A neutral missing iridium atom (VIr) (site 2 of 2) in Al2CrCuIr2Zr2 [P-4m2] (32-atom cell) was studied in r2SCAN+rVV10, where its density of states N(E) averaged over approximately EF ± 0.4 eV equals 0.378 states/eV per atom, its degree of spin polarisation around EF equals 19.44 %, its total spin moment ms of the cell equals 11.32 μ_B and its largest atomic spin magnetic moment equals 3.413 μ_B.
Within DFT (PBEsol), sodium replacing barium (NaBa) in Ruddlesden-Popper Ba2O4Zr [I4/mmm] (1 in 10) (remark: doubtful) is found to have a total spin moment ms of the cell of 0.206 μ_B and a largest atomic spin magnetic moment of 0.015 μ_B.
Ag3Bi2CuO8 [P-1] was studied in DFT (PBEsol), where its E_f equals -0.6 eV/atom.
Within DFT (PBEsol), the (010) surface plane of ClH2O2Yb [P21/m] (7.0 Å film) is found to have an E_vac − EF of 6.8 eV.